Within HSE06, tungsten in an interstitial position in 4H-SiC (4H polytype, charge +1, spin 1/2, about C3v symmetry, nucleus: C with 4 Si at 1.88 to 2.00 Å and 1 W at 2.31 Å, 2.31 Å from the atom with the most spin, mean of 3 alike) is found to have a smallest-magnitude principal value of the ¹³C hyperfine tensor of -4.84 MHz, a ¹³C hyperfine tensor eigenvalue with the second-largest absolute value of -5.57 MHz, an A(¹³C) principal value (largest in magnitude) of -5.96 MHz and a core spin-polarisation contribution to the ¹³C Fermi contact term of 0.64 MHz. Within HSE06, a single vacancy adjacent to a substitutional boron impurity in cubic C [Fd3̄m] (charge -1, spin 1, about C3v symmetry, nucleus: C with 3 C at 1.50 to 1.51 Å, with the most spin, mean of 3 alike) is found to have a smallest-magnitude principal value of the ¹³C hyperfine tensor of 103 MHz, a ¹³C hyperfine tensor eigenvalue with the second-largest absolute value of 103 MHz, an A(¹³C) principal value (largest in magnitude) of 190 MHz and a core spin-polarisation contribution to the ¹³C Fermi contact term of -32.3 MHz.